Crystal  Symmetry  Case  Theory  Remark  Result
gaseous GaH(OH)  -  name: hydrido(hydroxo)gallium  ωB97M-V//ωB97X-D3(BJ)  not checked against measurements  vertical ionization energy 8.30 eV; ionization energy (adiabatic) 7.24 eV; vertical electron affinity EA_v 1.01 eV; EA (adiabatic) 1.44 eV; VDE of the anion 1.90 eV
LuNiSi2  Cmcm  r2SCAN structure, axes a < c < b  LAK + Boltzmann transport with a constant mean free path  not checked against measurements  orbital magnetoresistance with the field perpendicular to the current (three-axis average, field × mean free path = 100 T nm) 1.9 %; orbital magnetoresistance with the field perpendicular to the current (three-axis average, field × mean free path = 1000 T nm) 45 %; longitudinal Lorentz-force magnetoresistance Δρ/ρ0 (three-axis mean, B × mean free path = 100 T nm) 0.85 %; longitudinal Lorentz-force magnetoresistance Δρ/ρ0 (three-axis mean, B × mean free path = 1000 T nm) 16 %
wurtzite AlN with Zn on 16.7% of the cation sites and Hf on 16.7% of the cation sites  -  (0001) film at 0% biaxial strain, one quasi-random Al32Zn8Hf8N48 cell  r²SCAN+rVV10  -  average Born effective charge of Al perpendicular to the c axis 2.63 e; mean Z*33 of Al (3 ∥ c) 2.76 e; average Born effective charge of Zn perpendicular to the c axis 1.83 e; mean Z*33 of Zn (3 ∥ c) 1.96 e; average Born effective charge of Hf perpendicular to the c axis 3.62 e; mean Z*33 of Hf (3 ∥ c) 4.10 e
decomposition of chemisorbed or physisorbed Al(C2H5)Cl2 to surface-bound Al(C2H5)Cl and Cl on Al/Sc-terminated Al3Sc(111)  -  -  harmonic transition-state theory on RPBE//rev-vdW-DF2  -  200 °C forward rate constant, log10(k/s⁻¹) 12.0; 300 °C forward rate constant, log10(k/s⁻¹) 12.1; 400 °C forward rate constant, log10(k/s⁻¹) 12.2; log10 of the site-normalized backward rate constant in s⁻¹ at unit coverages, 300 °C 9.6; log10 of the reaction probability per incident gas molecule at 300 °C -0.1
bare W(110) surface  -  reaction [C2H3O2]* + Mo(CO)6 → [C2H3O2]Mo(CO)5* + CO at a full inhibitor layer of acetic acid (bound by AcOH → C2H3O2* + ½ H2; 7.4 per nm²), less one molecule per cell,, supercell area 1.48 nm², p_gas = 10 Pa  transition-state theory on r²SCAN+rVV10  not checked against measurements; a lower path may exist; with estimated vibrations  Arrhenius activation energy for reaction from the adsorbed state (250 °C) 1.96 eV; log10 of the attempt frequency for reaction from the adsorbed state in s⁻¹ at 250 °C 10.0; base-10 logarithm of the unimolecular rate constant from the adsorbed state in s⁻¹ at 250 °C -8.9; log kb (base 10, backward reaction, s⁻¹) at 250 °C 3.8; log10 of the reactive sticking probability at 250 °C -22.9
clean TiN(100) surface  -  surface Ti atom (bonded to 5 N, and to Cl of the adsorbate; 0.1 Å below the adsorbate-free surface's top heavy atom; one of 2 alike) beside the adsorbed product of the step HfCl3* → HfCl2* + Cl* (earlier: HfCl4 dissociates at its bond to Cl), adsorbed at an areal density of 0.86/nm²  PBEsol ΔSCF on r²SCAN+rVV10 geometries  its lab check passed, but had no case like this; its calibration, in a metal, may not carry over; the product may have lower forms  Ti 2p3/2 core-level binding energy relative to EF (calibrated against one experimental peak) 454.79 eV
zinc-blende BN  -  boron vacancy, energetically preferred configuration in each charge state  HSE06 hybrid DFT  not checked against measurements  Ω_rel for q = -1 with EF at the valence-band maximum 1.7 Å^3; charge-state -1 relaxation volume, Fermi level pinned to the conduction band edge 1.1 Å^3; lowest (most negative or least positive) strain derivative of the formation energy among defect orientations, (001) biaxial tension, charge state -1, Fermi level at the valence band maximum -101 meV/%; biaxial strain coefficient of the defect formation energy ((001) plane, tensile positive), highest value over all orientations, charge state -1, Fermi energy at the valence-band edge -48 meV/%; strain derivative of the defect formation energy for uniaxial stress along [110] (tensile strain positive), charge state -1, EF at the VBM, minimum over defect orientations -92 meV/%; max. dE_f/dε over orientations (uniaxial stress ∥ [110], tensile ε > 0, q = -1, EF = E_VBM) -10 meV/%
gaseous Rh(CO)2(NO)  -  name: dicarbonyl(nitrosyl)rhodium  binary-encounter-Bethe (BEB) theory on Hartree-Fock orbitals with an ωB97M-V threshold  not checked against measurements; Hartree-Fock's electronic state may differ from DFT's  total electron-impact ionization cross section at 70 eV 12.5 Å²; total electron-impact ionization cross section at 100 eV 12.8 Å²; total electron-impact ionization cross section at 200 eV 11.1 Å²; total electron-impact ionization cross section at 500 eV 6.97 Å²; total electron-impact ionization cross section at 1000 eV 4.35 Å²
wurtzite GaN  -  nitrogen vacancy, charge 0, spin 1/2, about Cs symmetry, nucleus: Ga with 4 N at 1.94 to 1.96 Å, 6.05 Å from the atom with the most spin, mean of 2 alike  DD-PBE0 on HSE06 geometries  -  ⁶⁹Ga nuclear quadrupole coupling eQV_zz/h 3.16 MHz; integrated spin magnetization in the atom's Voronoi volume 0.005 electrons
polar orthorhombic (Pca21) Hf0.5Zr0.5O2 with Al on 6.25% of the cation sites and Ta on 6.25% of the cation sites  -  stress-free, one quasi-random Hf14Zr14Al2Ta2O64 cell, uniform polarization reversal through the tetragonal structure  DFT-LDA  the same calculation in r2SCAN+rVV10 missed its lab check; the tetragonal structure is distorted; real films switch at far lower fields  intrinsic coercive field from the maximum slope of the switching path, forward 12.0 MV/cm; ideal coercive field from the steepest point of the switching energy profile, backward 13.9 MV/cm
gas-phase dissociation BHEt2 → BHEt + C2H5  -  -  ωB97M-V//ωB97X-D3(BJ)  not checked against measurements  bond dissociation energy at 0 K 4.34 eV
fluorinated monoclinic ZrO2(-111), with 18.0 F per nm²  -  etch step *ZrF4 + HF(g) → *ZrF4-F + H (on 1 O) (HF splitting its H-F bond), at a site with one Zr that starts bonded to O at 1.97, O at 1.99, O at 2.24, F at 2.02, F at 2.07, F at 2.16 and F at 2.36 Å, 1.33 nm² cell  r²SCAN+rVV10  the surface is metastable, as it has a lower form  HOMO level of the slab before the etch step (E_vac = 0) -9.63 eV; position of the slab's lowest empty level prior to reaction, with the vacuum level set to zero -4.92 eV; change in surface-normal dipole per cell at the TS vs. the pre-reaction surface (outward positive) -0.11 e Å
amorphous In3GaZn2O8 with an amorphous Al2O3 overlayer  -  Ga atom (bonded to 4 O at 1.81 to 1.90 Å; 2.5 Å from the defect's centre; 3.3 Å into the amorphous In3GaZn2O8 from the interface) at an O vacancy (charge +2; 2.8 Å into the amorphous In3GaZn2O8 from the interface) in a stack  HSE06 ΔSCF  atoms' shifts narrowly missed their lab check; one small model of the interface; includes a wider rearrangement of the stack; atoms move off their sites  Ga 2p binding energy shift relative to the average inside the defect-free amorphous In3GaZn2O8 0.30 eV
molybdenum silicide MoSi2  I4/mmm  Si-site S at a (110) planar stacking fault (SF), displacement vector 1/4[1-11]  r2SCAN meta-GGA  not checked against measurements  E_seg at the site nearest the fault plane, negative for binding 0.436 eV; minimum segregation energy among sites near the fault, negative if attractive 0.065 eV
the Σ13 (510)[001] symmetric tilt grain boundary in bcc Ta  -  -  RPBE  the same calculation in r2SCAN missed its lab check  grain boundary formation energy 1.279 J m⁻²
amorphous SiO2 with 4.1×10¹⁴ OH/cm²  -  reaction Mo(CO)6 → Mo(CO)5* + CO at a full inhibitor layer of trimethoxy(propyl)silane (bound by Si(nPr)(OMe)3 + H* → SiC5H13O2* + CH4O; 2.8 per nm²), 1.45 nm² surface unit cell  rev-vdW-DF2//r²SCAN+rVV10  not checked against measurements; from a constrained structure, not a true saddle; one patch of a glass that a learned potential made; the slab has a lower form  saddle-point energy relative to the isolated reactants 3.56 eV; reaction barrier from the adsorbed state 4.01 eV; ΔETS, inhibited minus uninhibited surface, each at its best site 3.04 eV